compound & system & functional & remark & result \\
\hline
a-GaZnO (Ga:Zn = 2:1) & Zn atom (bonded to 3 O and 1 H; to 4 O without the defect; 1.92 Å from the defect) at an O vacancy holding one H (charge +1; as H on metal; the missing O was bonded to 2 Ga and 1 Zn; nearest metals Ga at 1.9 Å, Zn at 2.0 Å, Ga at 2.5 Å, Ga at 2.5 Å and Zn at 3.5 Å) & HSE06 on r2SCAN geometries & such values missed their lab check; a learned potential made the glass; includes a lasting rearrangement of the glass & ⁶⁷Zn quadrupolar coupling constant C_Q 42.1 MHz \\
a-GaZnO (Ga:Zn = 1:5) & Zn atom (bonded to 4 O at 1.90 to 2.07 Å), undefected host, quenched structure no. 7 & r2SCAN with semicore states & such values missed their lab check; a learned potential made the glass & ⁶⁷Zn quadrupolar coupling constant C_Q 23.5 MHz \\
In-Ga-Zn oxide (amorphous, 1:1:4 metal atomic ratio) & Zn atom (bonded to 5 O; to 4 O without the defect; 2.43 Å from the defect) at interstitial H (charge +1; as a hydroxyl; nearest metals Zn at 2.4 Å, Zn at 2.4 Å, Zn at 2.5 Å, Zn at 2.7 Å and In at 2.7 Å) & r2SCAN meta-GGA & such values missed their lab check; a learned potential made the glass & ⁶⁷Zn quadrupolar coupling constant C_Q 15.5 MHz; asymmetry parameter of the nuclear quadrupole interaction 0.56 \\
a-GaZnO (Ga:Zn = 1:2) & Zn atom (bonded to 4 O; 3.21 Å from the defect) at an O vacancy holding one H (charge -1; as H on metal; the missing O was bonded to 1 Ga and 2 Zn; nearest metals Zn at 1.4 Å, Ga at 1.6 Å, Zn at 2.3 Å, Zn at 3.2 Å and Zn at 3.3 Å) & r2SCAN meta-GGA & such values missed their lab check; a learned potential made the glass; metals trap two of the electrons, and in HSE06 such forms are almost never as stable as charge +1 & ⁶⁷Zn quadrupolar coupling constant C_Q 18.9 MHz; asymmetry parameter of the nuclear quadrupole interaction 0.86 \\
In-Ga-Zn oxide (amorphous, 1:3:6 metal atomic ratio) & Zn atom (bonded to 4 O; 3.34 Å from the defect) at an O vacancy with one H 3.6 Å away (charge -1; as H on metal; the missing O was bonded to 4 Zn; the metals nearest to the vacant site are Zn at 1.6 Å, In at 1.6 Å, Zn at 1.9 Å, Zn at 3.3 Å and Zn at 3.5 Å) & LAK on r2SCAN geometries & such values missed their lab check; a learned potential made the glass; metals trap two of the electrons, and in HSE06 such forms are almost never as stable as charge +1 & ⁶⁷Zn quadrupolar coupling constant C_Q 28.7 MHz \\
a-InZnO (In:Zn = 1:3) & Zn atom (bonded to 4 O; 3.98 Å from the defect) at interstitial H (charge +1; as a hydroxyl; nearest metals Zn at 2.3 Å, Zn at 2.4 Å, In at 2.6 Å, In at 2.8 Å and In at 2.9 Å) & HSE06 on r2SCAN geometries & such values missed their lab check; a learned potential made the glass & ⁶⁷Zn quadrupolar coupling constant C_Q 24.5 MHz \\
In-Ga-Zn oxide (amorphous, 3:2:1 metal atomic ratio) & Zn atom (bonded to 5 O; 2.75 Å from the defect) at interstitial H (charge -1; as H on metal; nearest metals In at 1.8 Å, Ga at 2.5 Å, Zn at 2.7 Å, In at 3.0 Å and Ga at 3.1 Å) & LAK on r2SCAN geometries & such values missed their lab check; a learned potential made the glass; usually not the lowest form at this charge & ⁶⁷Zn quadrupolar coupling constant C_Q -23.2 MHz \\
In-Ga-Zn oxide (amorphous, 2:1:2 metal atomic ratio) & Zn atom (bonded to 4 O; 2.40 Å from the defect) at interstitial H (charge -1; as a hydroxyl; nearest metals Zn at 2.3 Å, Zn at 2.4 Å, In at 2.4 Å, Zn at 2.5 Å and Ga at 3.3 Å) & r2SCAN meta-GGA & such values missed their lab check; a learned potential made the glass; it may ionize in a larger cell; metals trap two of the electrons, and in HSE06 such forms are almost never as stable as charge +1 & ⁶⁷Zn quadrupolar coupling constant C_Q -16.8 MHz; asymmetry parameter of the nuclear quadrupole interaction 0.13 \\
amorphous In-Ga-Zn oxide (In:Ga:Zn = 2:1:3) & Zn atom (bonded to 4 O; 2.91 Å from the defect) at an O vacancy holding one H (charge +1; as H on metal; the missing O was bonded to 2 In and 2 Zn; nearest metals Zn at 2.0 Å, In at 2.3 Å, In at 2.3 Å, Zn at 3.0 Å and Zn at 3.1 Å) & LAK on r2SCAN geometries & such values missed their lab check; a learned potential made the glass & ⁶⁷Zn quadrupolar coupling constant C_Q 19.0 MHz \\
a-InZnO (In:Zn = 2:1) & Zn atom (bonded to 4 O; 2.42 Å from the defect) at an O vacancy holding two H (charge +2; as one H on metal and a hydroxyl; the missing O was bonded to 4 In; nearest metals In at 1.9 Å, In at 2.4 Å, In at 2.5 Å, In at 2.9 Å and Zn at 3.5 Å) & r2SCAN meta-GGA & such values missed their lab check; a learned potential made the glass & ⁶⁷Zn quadrupolar coupling constant C_Q 18.1 MHz; asymmetry parameter of the nuclear quadrupole interaction 0.86 \\
a-GaZnO (Ga:Zn = 1:1) & Zn atom (neighbours O at 1.95, 1.98, 2.06, 2.10 and 2.44 Å; nearest metal Zn at 2.98 Å; 3.72 Å from the defect) at interstitial H (charge +1; as a hydroxyl; nearest metals Ga at 2.4 Å, Ga at 2.5 Å, Ga at 2.6 Å, Zn at 2.9 Å and Zn at 3.1 Å) & r2SCAN meta-GGA & such values missed their lab check; a learned potential made the glass; includes a lasting rearrangement of the glass & ⁶⁷Zn quadrupolar coupling constant C_Q 18.4 MHz; asymmetry parameter of the nuclear quadrupole interaction 0.60 \\
a-InZnO (In:Zn = 1:1) & Zn atom (bonded to 4 O at 1.92 to 2.02 Å) (the higher in coupling of 2 such), undefected host, quenched structure no. 7 & LAK on r2SCAN geometries & such values missed their lab check; a learned potential made the glass & ⁶⁷Zn quadrupolar coupling constant C_Q 25.2 MHz \\
In-Ga-Zn oxide (amorphous, 5:1:6 metal atomic ratio) & Zn atom (bonded to 5 O; 2.47 Å from the defect) at interstitial H (charge +1; as a hydroxyl; nearest metals Zn at 2.5 Å, Zn at 2.5 Å, Zn at 2.5 Å, Zn at 2.6 Å and Zn at 2.8 Å) & HSE06 on r2SCAN geometries & such values missed their lab check; a learned potential made the glass; includes a lasting rearrangement of the glass & ⁶⁷Zn quadrupolar coupling constant C_Q 17.3 MHz \\
low-density non-crystalline InGaZnO₄ (mass density 5.24 g/cm³) & Zn atom (bonded to 4 O; 3.02 Å from the defect) at an O vacancy holding two H (charge 0; as two H on metals; the missing O was bonded to 1 In, 1 Ga and 1 Zn; nearest metals Ga at 1.7 Å, Zn at 2.0 Å, In at 2.6 Å, Zn at 3.0 Å and In at 3.6 Å) & LAK on r2SCAN geometries & such values missed their lab check; a learned potential made the glass; includes a lasting rearrangement of the glass & ⁶⁷Zn quadrupolar coupling constant C_Q 27.2 MHz \\
amorphous In-Zn oxide (In:Zn = 1:5) & Zn atom (with a share of the trapped electrons; neighbours O at 1.93, 1.99 and 2.00 Å; nearest metal Zn at 2.43 Å; 2.31 Å from the defect) at interstitial H (charge -1; as a hydroxyl; nearest metals Zn at 2.0 Å, Zn at 2.3 Å, Zn at 2.5 Å, Zn at 2.5 Å and Zn at 2.8 Å) & LAK on r2SCAN geometries & such values missed their lab check; a learned potential made the glass; it may ionize in a larger cell; metals trap two of the electrons, and in HSE06 such forms are almost never as stable as charge +1 & ⁶⁷Zn quadrupolar coupling constant C_Q 9.8 MHz; asymmetry parameter of the nuclear quadrupole interaction 0.44 \\
a-GaZnO (Ga:Zn = 5:1) & Zn atom (neighbours O at 1.88, 1.91 and 2.03 Å; nearest metal Ga at 3.14 Å; 2.59 Å from the defect) at an O vacancy (charge +2; the missing O was bonded to 2 Ga and 1 Zn; nearest metals Ga at 2.1 Å, Ga at 2.5 Å, Zn at 2.6 Å, Ga at 2.9 Å and Ga at 3.3 Å) & r2SCAN meta-GGA & such values missed their lab check; a learned potential made the glass; includes a lasting rearrangement of the glass & ⁶⁷Zn quadrupolar coupling constant C_Q 42.0 MHz; asymmetry parameter of the nuclear quadrupole interaction 0.69 \\
amorphous In-Ga-Zn oxide (In:Ga:Zn = 2:1:1) & Zn atom (bonded to 5 O; 2.62 Å from the defect) at an O vacancy with one H 3.7 Å away (charge -1; as H on metal; the missing O was bonded to 1 In, 1 Ga and 1 Zn; the metals nearest to the vacant site are In at 2.2 Å, In at 2.6 Å, Ga at 3.3 Å, Zn at 3.6 Å and Ga at 3.8 Å) & r2SCAN meta-GGA & such values missed their lab check; a learned potential made the glass; it may ionize in a larger cell; metals trap two of the electrons, and in HSE06 such forms are almost never as stable as charge +1; includes a lasting rearrangement of the glass & ⁶⁷Zn quadrupolar coupling constant C_Q 22.0 MHz; asymmetry parameter of the nuclear quadrupole interaction 0.37 \\
a-InZnO (In:Zn = 1:2) & Zn atom (bonded to 4 O; 3.30 Å from the defect) at an O vacancy holding two H (charge +2; as one H on metal and a hydroxyl; the missing O was bonded to 1 In and 3 Zn; nearest metals Zn at 1.7 Å, In at 1.9 Å, Zn at 2.2 Å, Zn at 2.7 Å and In at 3.3 Å) & r2SCAN meta-GGA & such values missed their lab check; a learned potential made the glass & ⁶⁷Zn quadrupolar coupling constant C_Q 25.6 MHz; asymmetry parameter of the nuclear quadrupole interaction 0.52 \\
In-Ga-Zn oxide (amorphous, 10:1:1 metal atomic ratio) & Zn atom (bonded to 5 O; to 4 O without the defect; 2.46 Å from the defect) at interstitial H (charge -1; as a hydroxyl; nearest metals Zn at 2.5 Å, In at 2.6 Å, In at 2.8 Å, In at 2.9 Å and In at 3.3 Å) & LAK on r2SCAN geometries & such values missed their lab check; a learned potential made the glass; it may ionize in a larger cell; metals trap two of the electrons, and in HSE06 such forms are almost never as stable as charge +1 & ⁶⁷Zn quadrupolar coupling constant C_Q -24.5 MHz \\
In-Ga-Zn oxide (amorphous, 1:2:1 metal atomic ratio) & Zn atom (bonded to 5 O; to 4 O without the defect; 2.61 Å from the defect) at interstitial H (charge -1; as a hydroxyl; nearest metals In at 2.5 Å, Zn at 2.6 Å, In at 2.7 Å, In at 2.7 Å and Zn at 2.8 Å) & LAK on r2SCAN geometries & such values missed their lab check; a learned potential made the glass; it may ionize in a larger cell; metals trap two of the electrons, and in HSE06 such forms are almost never as stable as charge +1; includes a lasting rearrangement of the glass; the sign means little, as η is near 1 & ⁶⁷Zn quadrupolar coupling constant C_Q -15.7 MHz \\
In-Ga-Zn oxide (amorphous, 1:1:2 metal atomic ratio) & Zn atom (bonded to 4 O; 3.87 Å from the defect) at an O vacancy holding one H (charge -1; as H on metal; the missing O was bonded to 2 In and 2 Zn; nearest metals Zn at 1.9 Å, In at 2.1 Å, Zn at 2.7 Å, In at 3.0 Å and Ga at 3.2 Å) & HSE06 on r2SCAN geometries & such values missed their lab check; a learned potential made the glass; metals trap two of the electrons, and in HSE06 such forms are almost never as stable as charge +1; the sign means little, as η is near 1 & ⁶⁷Zn quadrupolar coupling constant C_Q -11.2 MHz \\
amorphous In-Zn oxide (In:Zn = 5:1) & Zn atom (bonded to 4 O; 2.36 Å from the defect) (the higher in coupling of 2 such) at an O vacancy holding two H (charge +2; as one H on metal and a hydroxyl; the missing O was bonded to 3 In; nearest metals In at 2.0 Å, In at 2.1 Å, In at 2.3 Å, Zn at 3.4 Å and In at 3.6 Å) & HSE06 on r2SCAN geometries & such values missed their lab check; a learned potential made the glass & ⁶⁷Zn quadrupolar coupling constant C_Q 17.5 MHz \\
amorphous In-Ga-Zn oxide (In:Ga:Zn = 2:3:1) & Zn atom (neighbours O at 1.93, 1.98 and 2.04 Å; H at 1.70 Å; nearest metal In at 2.88 Å; 1.7 Å from the defect) at an O vacancy holding one H (charge -1; as H on metal; the missing O was bonded to 2 In, 1 Ga and 1 Zn; nearest metals In at 1.7 Å, Zn at 2.2 Å, Ga at 2.3 Å, In at 3.1 Å and Ga at 3.4 Å) & r2SCAN meta-GGA & such values missed their lab check; a learned potential made the glass; it may ionize in a larger cell; metals trap two of the electrons, and in HSE06 such forms are almost never as stable as charge +1 & ⁶⁷Zn quadrupolar coupling constant C_Q -17.7 MHz; asymmetry parameter of the nuclear quadrupole interaction 0.82 \\
amorphous In-Ga-Zn oxide (In:Ga:Zn = 5:1:3) & Zn atom (bonded to 5 O; 2.85 Å from the defect) at interstitial H (charge -1; as a hydroxyl; nearest metals Zn at 2.5 Å, Zn at 2.8 Å, In at 2.8 Å, In at 2.8 Å and Zn at 2.8 Å) & LAK on r2SCAN geometries & such values missed their lab check; a learned potential made the glass; it may ionize in a larger cell; metals trap two of the electrons, and in HSE06 such forms are almost never as stable as charge +1; includes a lasting rearrangement of the glass & ⁶⁷Zn quadrupolar coupling constant C_Q 18.0 MHz \\